C4CdHgN4S4 (space group I-4) by r2SCAN+D3(BJ)-ATM (remark: doubtful: it includes the strain energy of another functional's geometry) => ΔH_f 0.1 eV per atom
Sr2Ca2Zn2Bi3As (space group Cm) by PBEsol+D3(BJ) (remark: doubtful: it includes the strain energy of another functional's geometry) => ΔH_f -0.8 eV per atom
BMgN2Na (space group I-4m2) by SevenNet-l3i5 (machine-learned potential) => ΔH_f -0.7 eV per atom
K3Br2ClF6 (space group C2/m) by LDA => ΔH_f -2.0 eV per atom
CCuNiY2 (space group P4/mmm) by r2SCAN => ΔH_f -0.4 eV per atom
NbPt (space group P2/m) by HSE06 => ΔH_f -0.8 eV per atom
AsS4Sc (space group P-1) by MACE-MPA-0+D3(BJ) (machine-learned potential) => ΔH_f -0.9 eV per atom
Nb6PtRh (space group Pm-3) by SG4 => ΔH_f -0.4 eV per atom